Computed values

crystal  symmetry  case  functional  remark  result
monoclinic hafnium dioxide  P2$_{1}$/c  carbon-yttrium pair (C$_{O}$–Y$_{Hf}$), lowest formation energy configuration for each q  r²SCAN  not checked against measurements  (2+/3+) triple donor level above the valence band 1.81 eV; pressure dependence of the (+3/+2) level above E$_{V}$, d(E$_{T}$ − E$_{V}$)/dP -18 meV/GPa; shift per unit pressure of the (+3/+2) trap depth measured from the conduction band edge, E$_{C}$ − E$_{T}$ 24 meV/GPa
amorphous Ga-Zn-O with Ga:Zn = 1:1  -  Zn atom (bonded to 4 O; 3.94 Å from the defect) at interstitial H (charge -1; as H on metal; nearest metals Zn at 1.6 Å, Zn at 2.0 Å, Zn at 3.2 Å, Ga at 3.2 Å and Zn at 3.5 Å)  r²SCAN  such values missed their lab check; a learned potential made the glass; usually not the lowest form at this charge  C_Q(⁶⁷Zn) 19.2 MHz; asymmetry parameter η of the electric field gradient tensor 0.84
hafnium zirconate  Pc  aluminum-yttrium pair (Al$_{Zr}$–Y$_{Hf}$), polar orthorhombic phase, Hf and Zr in alternate (001) planes, charge -1, spin 1/2, about C1 symmetry, nucleus: Al with 6 O at 1.92 to 2.01 Å, part of the defect, 1.92 Å from the atom with the most spin  DD-PBE0 on HSE06 geometries  this charge is never the stable one; the isotropic part lacks core polarization  ²⁷Al isotropic hyperfine coupling constant -25.9 MHz; ²⁷Al dipolar hyperfine coupling b (A$_{∥}$ = a$_{iso}$ + 2b) 1.07 MHz
amorphous In-Ga oxide (In:Ga = 2:1)  -  O atom (bonded to 2 In and 1 Ga; 3.75 Å from the defect) at interstitial H (charge +1; as a hydroxyl; nearest metals Ga at 2.2 Å, Ga at 2.5 Å, In at 2.7 Å, In at 2.8 Å and Ga at 2.8 Å)  LAK on r2SCAN geometries  such values missed their lab check; a learned potential made the glass  electric quadrupole coupling constant C_Q of the O-17 nucleus 4.82 MHz
(001)-oriented tetragonal P4mm BaTiO$_{3}$ sandwiched between a SrO-terminated SrRuO$_{3}$(001) bottom electrode and a SrO-terminated SrVO$_{3}$(001) top electrode, electrodes shorted  -  17 cation planes thick, ending in TiO2, cubic perovskite SrRuO3 and cubic perovskite SrVO3 strained to fit the film, abrupt single-domain model, polarized away from the top interface, reached by spontaneous reversal from the opposite polarity  LDA on r2SCAN+rVV10 geometries  the same calculation in HSE06 missed its lab check; sensitive to spin; a band edge is near the Fermi level in r2SCAN+rVV10, so carriers may spill into the film  electron SBH at the interface on the tail side of the polarization vector 0.36 eV; electron SBH at the interface on the head side of the polarization vector -0.02 eV; hole barrier Φ$_{h}$ at the interface with negative bound polarization charge 1.41 eV; hole barrier Φ$_{h}$ at the interface with positive bound polarization charge 1.79 eV
H interstitial in amorphous In-Ga-Zn-O (In:Ga:Zn = 4:2:3)  -  simulation cell of 168 atoms, sample ID 2, Fermi level at the conduction band bottom, energies vs. ½H$_{2}$  HISS  a learned potential made the glass; not checked against measurements; includes a lasting rearrangement of the glass  formation energy at the energetically preferred site for a hydroxyl beside a pair of trapped electrons, net charge -1 -0.13 eV
SiO$_{2}$(101) (α-cristobalite, 4.9 single silanols/nm²)  -  band of the O-H stretch of weakly hydrogen-bonded OH bonded to Si (the lower in wavenumber of 2 such; one mode per cell) at the reacting site before the step O-HfI3* + H2O → O-HfI2(OH)* + HI (earlier: HfI4 binds at O-H and loses I as HI), cell covering 1.6 square nanometres  rev-vdW-DF2  such values missed their lab check in r2SCAN+rVV10  harmonic frequency 3568 cm^-1
Ge(111) terminated by one H atom per outermost Ge atom  -  reaction Ge-H* + WF6 → Ge-WF5* + HF (ligand exchange on a hydrogen-ended surface), cell cross-section 1.25 nm² parallel to the surface  HSE06-D3(BJ)//r2SCAN+rVV10 with a ωB97M-V cluster correction  not checked against measurements  transition state energy with respect to the isolated reactants 1.56 eV; reverse barrier height with respect to the products in their adsorbed state 0.95 eV
reaction Ni(dmap)2* + H* → Ni(dmap)* + Hdmap* on Ni/Si-terminated NiSi(111) precovered with 2.6 H per nm²  -  1.54 nm² cell, Hdmap: 1-dimethylamino-2-propanol, dmap: 1-dimethylamino-2-propoxide  harmonic transition-state theory on optB88-vdW//rev-vdW-DF2  the same calculation in rev-vdW-DF2 missed its lab check on clean surfaces' barriers; the layer rearranges into a higher form than its reference, and a lower one may exist; the barrier may be far too high, as the path may not begin at the reactant's lowest pose; the barrier may be too low, as DFT didn't follow the whole path; may be too fast, as any rise to the separated fragments isn't counted  log10 k$_{fwd}$ (s⁻¹ per site, unit coverages) at 200 °C -12.1; log10 k$_{fwd}$ (s⁻¹ per site, unit coverages) at 300 °C -7.7; log10 k$_{fwd}$ (s⁻¹ per site, unit coverages) at 400 °C -4.6
gas-phase dissociative electron attachment e⁻ + GaMe2(iBu) → GaMe(iBu)⁻ + CH3  -  -  CCSD(T)//ωB97X-D3(BJ)  not checked against measurements  thermochemical reaction threshold ΔE(0 K) 2.12 eV
zinc-blende gallium(III) phosphide  -  oxygen-oxygen pair (O$_{P}$–O$_{P}$), charge +2, C2v symmetry, local vibrational mode: the 6th highest of 6 found about its light atoms, shared by the defect's O and O, in a phonon gap  r²SCAN  its lab check passed, but had no case like this  ¹⁶O → ¹⁸O isotope shift of the harmonic frequency (both defect O atoms substituted) -8.7 cm^-1
gallium-doped Si$_{3}$Ge (P-4m2) containing 2.5×10²⁰ cm⁻³ of substitutional Ga_Si (0.694% of that sublattice)  -  ordered alloy, neutral dopant supercell, mm2 site bonded to 2 Si and 2 Ge, cell not relaxed after doping (undoped r2SCAN lattice), no spin-orbit  TASK on r2SCAN geometries  the same calculation in HSE06 missed its lab check; another form is close in energy, and other methods may prefer it  rigid-band optical effective mass of the undoped host along the c axis at the same hole density 0.284 m_e; m*$_{opt}$ ⊥ c (rigid-band model of the undoped host at the same hole density) 0.287 m_e
H$_{2}$O adsorbed on Ir(211) precovered with 1.6 hfac per nm²  -  1.82 nm² cell, hfac: hexafluoroacetylacetonate  optB88-vdW//rev-vdW-DF2  the same calculation in rev-vdW-DF2 missed its lab check on clean surfaces  E$_{ads}$ (negative if bound) -1.03 eV
clean 4H-SiC (11-20)  -  surface Si atom (bonded to 3 C, and to Br of the adsorbate; level with the adsorbate-free surface's top heavy atom) beside reacted HBr (split into Br (on Si) and H (on C)), adsorbed at an areal density of 0.93/nm²  r2SCAN on r2SCAN+rVV10 geometries  other products may be lower  ground-state q$_{Bader}$(Si) 2.73 e; Bader charge on Si in the core-hole state, including the charge of the hole 1.77 e
CH$_{2}$C(CH)CH$_{2}$* → CH$_{2}$C(C)CH$_{2}$* + H* on η2-CuAl(001) (Al/Cu-terminated, axis convention b < c < a)  -  -  rev-vdW-DF2  not checked against measurements  ΔE$_{rxn}$ (species adsorbed separately) 0.63 eV
Ti$_{2}$CN  I4$_{1}$/amd  one excess Pt atom, ordered alloy, N-site substitution by the kick-out mechanism  r²SCAN  -  partial charge on platinum from Bader analysis -1.06 e; Pt site moment, m(Pt) 0 Bohr magnetons; defect relaxation volume 26.1 Å^3; shortest platinum-carbon distance 2.15 Å; shortest platinum-titanium distance 2.38 Å
amorphous In-Ga-Zn oxide (In:Ga:Zn = 3:2:1)  -  O atom (bonded to 1 In, 1 Ga and 1 Zn; 3.19 Å from the defect) at an O vacancy (charge 0; the missing O was bonded to 4 In; nearest metals In at 1.7 Å, In at 2.1 Å, In at 2.1 Å, In at 2.3 Å and Ga at 3.3 Å)  HSE06 on r2SCAN geometries  such values missed their lab check; a learned potential made the glass  electric quadrupole coupling constant C_Q of the O-17 nucleus 4.20 MHz
rutile stannic oxide  -  nickel-on-tin substitution (Ni$_{Sn}$), charge -2, spin 1, about D2h symmetry, nucleus: Ni with 6 O at 2.08 to 2.09 Å, part of the defect and with the most spin  r2SCAN on HSE06 geometries  transition-metal guests' couplings missed their lab check; much of the isotropic part may be the PAW potential's error; the orbital term is left out, and may be large  isotropic ⁶¹Ni hyperfine interaction 64.2 MHz
the aqueous cleavage of the Si-Si bond of Si(SiH3)(OH)2-SiH3 (a cluster model of silicon) by HF  -  6 further explicit waters, etchant at 1 mol/L, associative path  ωB97M-V/SMD//B3LYP-D4  this method missed its lab check; no saddle was found, so a constrained structure stands in for it  electronic energy of TS2 (Si–Si bond cleavage) relative to separated reactants -8.6 kJ/mol
Si dangling bond (backed by three O) with added F near the interface of SiO2 on Si0.5Ge0.5(001) strained to Si  -  a-SiO$_{2}$ side of interface 2, d = 3.2 Å  HSE06  one site in one model; the site was built around H, so may be tight; a lower structure may be missing; not checked against measurements  final-minus-initial energy of the passivation reaction, exchanging atoms with molecular F$_{2}$, at E$_{F}$ = E$_{v}$ + E$_{g}$/2 of Si$_{0.5}$Ge$_{0.5}$ -6.17 eV; passivation energy E$_{pass}$ (HF in, 1/2 H$_{2}$ out, negative = exothermic) at midgap Fermi level of Si$_{0.5}$Ge$_{0.5}$ -3.27 eV
diamond cubic Si  Fd-3m  Bi on Si's site next to Te on Si's site, net spin 0 μB at charge +3 and 1 μB at charge +2  HISS  one charge is never the lowest (negative U); the pair isn't bound at some charges  configuration-coordinate difference ΔQ between the q = +3 and q = +2 equilibrium geometries 3.20 amu^½ Å; largest shift in atomic position between the relaxed +3 and +2 charge states 0.24 Å
clean (110) surface of tantalum  -  Cl atom (bonded to Hf, and to 3 Ta of the surface; one of 2 alike) of intact adsorbed HfCl4, adsorbed at an areal density of 0.81/nm²  RPBE ΔSCF on r2SCAN+rVV10 geometries  its lab check passed, but had no case like this; partly dissociated, with a bond stretched by over 18%  E$_{B}$(Cl 2p3/2) (E$_{F}$ = 0, calibrated to one experimental line) 199.92 eV
fcc nickel  -  migration of the Zr$_{Ni}$–V$_{Ni}$ pair, path: the lowest for long-range travel  PBEsol  the same calculation in RPBE missed its lab check  migration volume ΔV$_{m}$ = ∂E$_{m}$/∂P 2.2 Å^3; dE_m/dε for in-plane biaxial strain, (111) plane (ε > 0 in tension, min. over orientations) -61 meV/%; rate of change of the diffusion barrier with equibiaxial tensile strain in the (111) plane, highest value over orientations -26 meV/%; lower limit over orientations of the slope of hopping barrier versus tensile strain, uniaxial loading along [100] -94 meV/%; max. dE_m/dε over orientations (uniaxial stress ∥ [100], tensile ε > 0) 62 meV/%
interstitial-type C defect near the boundary of non-crystalline Al$_{2}$O$_{3}$ on non-crystalline InGaZn$_{4}$O$_{7}$  -  1.3 Å into the amorphous Al2O3 from interface 2, bonded to 2 O + 1 Zn at charge +2, bonded to 1 Al + 1 In + 2 O at charge 0  TASK  one site in one model; shallow levels aren't counted; includes a wider rearrangement of the stack; its depth differs with its charge  stable charge state q at E$_{F}$ = E$_{V}$ (amorphous InGaZn$_{4}$O$_{7}$) 2 e; q at E$_{F}$ = E$_{CBM}$ of amorphous InGaZn$_{4}$O$_{7}$ 0.00 e